Computed values

[HSE06+BSE] K₂ZnGeO₄ (I4̄), at the lattice parameters of K₂CdGeO₄: RI at 589 nm (incl. excitons) = 1.853
[GW (G0W0 from r2SCAN)] Hf₂Sn₃S₄Se₆ (P3m1): calculated band gap Eg = 1.30 eV